First-principles data

triclinic SbAs3N4O4 in P1
functional: DFT (LDA)
remark: doubtful: it includes the strain energy of another functional's geometry
mixing enthalpy with respect to Cc SbNO and Cc AsNO: -0.029 meV/atom